Computed values

amorphous Al2O3 with 7.2 OH per nm², reaction [C2H5O]* + Mo(cht)(CO)3 → [C2H5O]Mo(cht)(CO)2* + CO (Mo(cht)(CO)3 = tricarbonyl(cycloheptatriene)molybdenum) at a full inhibitor layer of ethanol (bound by EtOH + OH* → C2H5O* + H2O; 5.4 per nm²), 1.11 nm² cell by HSE06-D3(BJ)//r²SCAN+rVV10 (remark: not checked against measurements; one patch of a glass that a learned potential made; the slab has a lower form) => ΔE_rxn (separated reactants → adsorbed products) 1.33 eV
the Σ9 (552)/(-1-12)[1-10] asymmetric tilt grain boundary in CsCl-type RuAl by r²SCAN + Landauer transport (remark: this method missed its lab check on pure metals' clean boundaries) => ASR (area-specific resistance) 1.44 fΩ m², mean electron reflectivity seen from the (552) grain 66.5 %, mean electron reflectivity seen from the (-1-12) grain 66.3 %, conductance per area from the Landauer formula 0.4611 ×10¹⁵ S/m²
electron-impact dissociative attachment of WHCl4 gas forming WHCl3 and Cl⁻ by ωB97M-V//ωB97X-D3(BJ) (remark: not checked against measurements) => thermochemical threshold at 0 K -0.78 eV
clean C54-TiSi2(001) slab, surface Ti atom (bonded to H and 8 Si, and to C and Ru of the adsorbate; level with the adsorbate-free surface's top heavy atom; one of 2 alike) beside intact adsorbed RuCp2, areal coverage of 0.64 per square nanometer by r²SCAN ΔSCF on r²SCAN+rVV10 geometries (remark: its lab check passed, but had no case like this; the thin slab distorts; the surface is metastable, as it has a lower form; partly dissociated, with a bond stretched by over 18%) => XPS chemical shift of Ti 2p3/2 from the substrate component 0.52 eV, initial-state contribution to the substrate-referenced titanium 2p3/2 binding-energy shift 0.88 eV, final-state contribution to the Ti 2p3/2 core-level shift relative to the substrate peak -0.36 eV
hcp Ru(0001) / 12 atomic planes of O-terminated rutile RuO2(100) / hcp Ru(0001) junction, bottom-to-top order, commensurate at 12:5:12 surface unit cells, ≤3% strain, close-packed directions aligned by LDA + Landauer transport (remark: the same calculation in r2SCAN missed its lab check on sharp joins of pure metals; an idealized interface; a layer is distorted or partly rebuilt; its magnetic state is unsure; a lower structure may exist) => ASR (area-specific resistance) 2.70 fΩ m², mean electron reflection probability 82.2 %, conductance per area from the Landauer formula 0.3048 ×10¹⁵ S/m²
a-InGaZnO4 (low density, 5.53 g/cc), Zn atom (with a share of the trapped electrons; neighbours O at 2.01, 2.01 and 2.06 Å; nearest metal Ga at 2.51 Å; 1.76 Å from the defect) at an O vacancy (charge 0; the missing O was bonded to 1 In, 2 Ga and 1 Zn; nearest metals Ga at 1.7 Å, Zn at 1.8 Å, In at 2.4 Å, Ga at 2.5 Å and Ga at 3.4 Å) by DFT-r2SCAN (remark: not checked against measurements; a learned potential made the glass; with the core hole its sign may differ) => initial-state chemical shift of the Zn 1s binding energy from its mean in the defect-free film 0.63 eV, initial-state Zn 1s core-level binding energy shift relative to the same atom in the defect-free structure 0.41 eV
clean In2O3(111) surface of the bixbyite phase, ligand transfer O* + SOCl2 → O-SOCl* + Cl*, which hands Cl to a top In atom (originally bonded to 5 O), surface area of 1.78 nm² per cell by transition-state theory on ωB97M-V//r²SCAN+rVV10 (remark: not checked against measurements; the barrier may be largely the molecule's release from another site; the ligand ends on another atom) => log10 of the reaction rate per free site (s⁻¹) from the gas at 1 Torr and 150 °C 3.2, log10 of the reaction rate per free site (s⁻¹) from the gas at 1 Torr and 250 °C 2.7, log10 of the reaction rate per free site (s⁻¹) from the gas at 1 Torr and 350 °C 2.5, log10(k/s⁻¹) from the adsorbed state at 150 °C 3.8, log10(k/s⁻¹) from the adsorbed state at 250 °C 5.6, log10(k/s⁻¹) from the adsorbed state at 350 °C 6.8
the gas-phase dissociation AlH⁻ → Al⁻ + H by ωB97M-V//ωB97X-D3(BJ) (remark: not checked against measurements; more diffuse functions might bind the anion more) => fragmentation energy at 0 K 2.85 eV
gas-phase reaction Si(NMe2)3(NiPr2) → Si(NMe2)3 + NiPr2 by PBE0-D3(BJ) => reactant Si-N distance to the leaving group 1.732 Å, total Wiberg-Mayer bond order to the leaving ligand 0.84, reciprocal of the compliance constant of the bond that breaks 391 N/m, Bader fragment charge of the leaving ligand before dissociation -0.78 e, unrelaxed electronic dissociation energy 421 kJ mol⁻¹
H-terminated Si(110) (apart from the reaction site), band of the Si-H stretch of SiH bonded to three Si (one mode per cell) at the reacting site before the step SiH2Cl2(g) → SiHCl2* + H* (at two bonded surface atoms (bare Ge and bare Ge)), in-plane cell area of 1.3 nm² by DFT-PBEsol (remark: not checked against measurements; rough, from few k-points) => absolute IR intensity A per cell (E ∥ surface, both directions summed) 48 km/mol
gas-phase reaction Si(CH3)2(N(CH3)2)2 + C6H5OH → Si(CH3)2(OC6H5)(N(CH3)2) + HN(CH3)2, second reactant: a molecular model of a phenolic hydroxyl; surface modeled: an oxidised carbon mask, or a resist by transition-state theory with Eckart tunneling on r²SCAN-D4//ωB97X-D3(BJ) (remark: not checked against measurements; part of the path wasn't followed, so the barrier may be higher) => log10 of the bimolecular rate constant in cm³/(molecule·s) at 100 °C (high-pressure limit) -23.2, log10 of the bimolecular rate constant in cm³/(molecule·s) at 200 °C (high-pressure limit) -21.8, log10 of the bimolecular rate constant in cm³/(molecule·s) at 300 °C (high-pressure limit) -20.9, log10 of the bimolecular rate constant in cm³/(molecule·s) at 400 °C (high-pressure limit) -20.3
the reaction N2* → 2 N* on Ir(111) by harmonic transition-state theory on r²SCAN+rVV10//rev-vdW-DF2 (remark: the same calculation in rev-vdW-DF2 missed its lab check on barriers) => lg(k_fwd/s⁻¹) at 200 °C -14.5, lg(k_fwd/s⁻¹) at 300 °C -9.9, lg(k_fwd/s⁻¹) at 400 °C -6.6, log10(k_rev/s⁻¹) at 300 °C, per site at unit coverages -10.4, log10 of the reaction probability per gas-surface collision at 300 °C -19.1
NH2 adlayer on the Si-terminated (10-11) surface of hexagonal MoSi2, in-plane cell area 1.07 nm² by rev-vdW-DF2 (remark: the surface itself rearranges) => Φ(θ = 12.2 nm⁻²) 2.10 eV, layer-averaged Bader charge of the adsorbates at a surface density of 12.2 nm⁻² -0.78 e, Φ(θ = 13.1 nm⁻²) 2.60 eV, layer-averaged Bader charge of the adsorbates at a surface density of 13.1 nm⁻² -0.76 e
(10-10) LaCl3 surface, reaction La(CH3)* + 2 Cl* → La vacancy + LaCl2(CH3)(g) at a top La atom (originally bonded to 8 Cl), surface area of 1.96 nm² per cell by rev-vdW-DF2//r²SCAN+rVV10 (remark: not checked against measurements) => etch product desorption energy 4.32 eV
overlayer of OH on Si-terminated CoSi2(111), in-plane cell area 1.12 nm² by RPBE//rev-vdW-DF2 (remark: not checked against measurements) => mean reaction energy per adsorbate for forming the adlayer from H2O(g) and H2(g), at 0.9 nm⁻² -0.38 eV
Ru(0001) with a quarter monolayer of atomic oxygen adsorbed at hcp hollows in a (2×2) arrangement, Mo atom (in Cl4Mo; bonded to 4 Cl, and to 3 Ru of the surface) of reacted MoCl5 (split into Cl4Mo (on Ru) and Cl (on Ru)), areal coverage of 0.99 per square nanometer by RPBE ΔSCF on r²SCAN+rVV10 geometries (remark: its lab check passed, but had no case like this; its calibration, in a metal, may not carry over; other products may be lower; less sure for a transition metal in a compound) => Mo 3d5/2 core-electron binding energy (CEBE) from EF on a scale anchored to one measured line 228.51 eV
amorphous In-Zn oxide (In:Zn = 2:1), In atom (with a share of the trapped electrons; neighbours O at 2.09, 2.11 and 2.18 Å; nearest metal In at 3.06 Å; 2.81 Å from the defect) at interstitial H (charge -1; as a hydroxyl; nearest metals Zn at 2.5 Å, Zn at 2.6 Å, In at 2.6 Å, In at 2.6 Å and In at 2.8 Å) by DFT-r2SCAN (remark: such values missed their lab check, which had only other elements; a learned potential made the glass; it may ionize in a larger cell; metals trap two of the electrons, and in HSE06 such forms are almost never as stable as charge +1; includes a lasting rearrangement of the glass) => ¹¹⁵In C_Q 168 MHz, electric field gradient asymmetry parameter 0.57
O vacancy with 2 added H atoms near the monoclinic HfO2(001)/amorphous SiO2 interface, 1.5 Å from interface 1 in m-HfO2 by HISS (remark: one site in one model; the same calculation in HSE06 missed its lab check) => (+2/0) charge transition level above the VBM of monoclinic HfO2 4.39 eV, (0/-1) charge transition level above the VBM of monoclinic HfO2 5.85 eV, (-1/-2) charge transition level above the VBM of monoclinic HfO2 6.32 eV
amorphous multicomponent oxide with In, Ga and Zn cations in a mole ratio of 3:2:1, metal with a share of the trapped electrons at an O vacancy holding one H (charge -1; with two electrons trapped on metals) by LAK ΔSCF on r²SCAN geometries (remark: not checked against measurements; a learned potential made the glass; most sites may ionize in a larger cell; some sites include a lasting rearrangement of the glass; most sites are probably less stable than at charge +1) => 1-standard-deviation spread of the In 3d XPS chemical shift over the 9 sites at which that atom is indium 0.32 eV
the gas-phase ion-pair formation e⁻ + BaS → Ba⁺ + S⁻ + e⁻ by PBE0-D3(BJ)//ωB97X-D3(BJ) (remark: not checked against measurements) => thermochemical threshold at 0 K 7.67 eV
Al at the coincidence interface of Mo(110) with TiN(001), one solute atom per 0.84 nm², matched at 12:10 surface cells, rotated by 26.2°, TiN strained by -1.9% and -4.1% by DFT-r2SCAN (remark: not checked against measurements; an idealized interface, with no sites tried inside the TiN) => E_seg at the most favorable segregation site, relative to a substitutional site in bulk Mo (negative if bound) -0.03 eV
CCHCHCHCO adsorbed on Pt(111) by rev-vdW-DF2 => d_min(C–Pt), adsorbate C to surface Pt 1.97 Å, longest C–C bond in the adsorbed species 1.51 Å, largest C-H bond length inside the adsorbate 1.10 Å, carbon–oxygen bond length in the adsorbate 1.20 Å
t-phase ZrO2 (P42/nmc) with 6.25% Ga (cation-site basis) and 1.56% compensating O vacancies (O-site basis), unstressed, disorder represented by a single Zr30Ga2O63 quasirandom cell by DFT-HSE06 (remark: not checked against measurements) => shortest edge length of the pseudo-cubic unit cell 5.064 Å, median of the three pseudocubic lattice parameters 5.065 Å, maximum pseudocubic lattice parameter 5.194 Å
amorphous multicomponent oxide with In, Ga and Zn cations in a mole ratio of 1:1:2, Ga atom (bonded to 4 O; to 5 O without the defect; 2.08 Å from the defect) at an O vacancy (charge +2; the missing O was bonded to 2 Ga and 1 Zn; nearest metals Ga at 2.1 Å, Zn at 2.4 Å, Zn at 3.1 Å, Ga at 3.2 Å and Zn at 3.5 Å) by DFT-r2SCAN (remark: not checked against measurements; a learned potential made the glass; without the cell's charged background, about 0.2 eV higher per unit of positive charge; with the core hole its sign may differ) => initial-state chemical shift of the Ga 1s binding energy from its mean in the defect-free film 0.36 eV, initial-state Ga 1s core-level binding energy shift relative to the same atom in the defect-free structure 0.48 eV